orthorhombic inverse perovskite Sr₃SiO(001) surface, slab thickness = 10.6 Å; DFT (PBEsol); ionization potential (IP) 1.88 eV
SbTeCl (space group P3m1), sheet, 1 layer; PBEsol+D3(BJ) (remark: doubtful); ionization potential (IP) 6.51 eV
InPbClI₂, isolated sheet; HSE06 hybrid DFT; ionization potential (IP) 5.96 eV
RbSnCl₂I(110) surface (space group P1̄, no. 2), slab thickness = 18.4 Å; r2SCAN meta-GGA; ionization potential (IP) 6.30 eV
ordered In₀.₂₅Al₀.₇₅As₀.₅Sb₀.₅(112̄0) surface (space group R3m, no. 160), slab thickness = 6.4 Å; r²SCAN+D3(BJ)-ATM; ionization potential (IP) 5.24 eV
TlCdAsBr6 (space group P312), (11-20) surface, 3.5 Å film; DFT-LDA; ionization potential (IP) 6.71 eV
RbCaSb (space group P4/nmm), (100) surface, 10.7 Å film; DFT (PBEsol); ionization potential (IP) 3.33 eV
Li₄OBr₂(100) surface (space group I4/mmm, no. 139), slab thickness = 7.8 Å; HSE06 hybrid DFT; ionization potential (IP) 6.77 eV
ScBi₃Se₆(010) surface (space group P2₁/m, no. 11), slab thickness = 8.0 Å; DFT (PBEsol); ionization potential (IP) 5.34 eV
FrAgS(010) surface (space group Cmcm, no. 63), slab thickness = 13.7 Å; HSE12; ionization potential (IP) 4.31 eV
NaAuSe₂(100) surface (space group P2₁/c, no. 14), slab thickness = 13.6 Å; rMS-RPBEl; ionization potential (IP) 5.22 eV
Mg2Cd2S3Te (space group P3m1), (11-20) surface, 10.5 Å film; sX-LDA; ionization potential (IP) 5.79 eV
monoclinic lutetium oxide(100) surface, slab thickness = 11.2 Å; r2SCAN meta-GGA; ionization potential (IP) 5.46 eV
ordered Cd₀.₈Hg₀.₂S₀.₈Se₀.₂(112̄0) surface (space group R3m, no. 160), slab thickness = 8.3 Å; HISS+SOC; ionization potential (IP) 6.71 eV
ordered Cd₀.₅Zn₀.₅S(100) surface (space group Pmn2₁, no. 31), slab thickness = 3.9 Å; DFT (PBEsol); ionization potential (IP) 6.20 eV
K₂CuNbSe₄(100) surface (space group Fddd, no. 70), slab thickness = 5.7 Å; DFT (PBEsol); ionization potential (IP) 3.97 eV
sodium hydrosulfide (NaHS) (space group R3m, no. 160), (112̄0) surface plane, slab thickness = 19.9 Å; DFT-LDA; ionization potential (IP) 5.62 eV
Zr3S2Se3Te (space group Cm), sheet, 2 layers; HSE06+D3; ionization potential (IP) 5.56 eV
PbSn₂Se₂Te(112̄0) surface (space group P3m1, no. 156), slab thickness = 8.6 Å; rev-vdW-DF2; ionization potential (IP) 4.74 eV
ordered Hf₀.₅Ti₀.₅S₀.₅Se₁.₅ (space group Pm, no. 6), isolated sheet, thickness of 2 layers; r²SCAN+D3(BJ); ionization potential (IP) 5.65 eV
Fr₄TlBr₅(110) surface (space group I4, no. 79), slab thickness = 16.0 Å; r2SCAN meta-GGA; ionization potential (IP) 5.09 eV
Sr₂OTe(110) surface (space group Cmcm, no. 63), slab thickness = 12.2 Å; HISS+SOC; ionization potential (IP) 4.86 eV
HfSeTe (space group C2/m, no. 12), isolated sheet, 1-layer-thick film; HSE06+D3(BJ) (remark: doubtful: this k-mesh is coarse for a metal); ionization potential (IP) 5.24 eV
Ba₃Cu₂O₅, (010)-oriented slab, thickness t ≈ 8 Å (ordered-cell indices), Pb substitution at the outermost Ba sites; r2SCAN meta-GGA (remark: doubtful); ionization potential (IP) 3.63 eV